First-principles data

Within DFT (r2SCAN), Sr$_2$TmNbO$_6$ (Imm2) is found to have a m$_e$* of 0.94 m_e.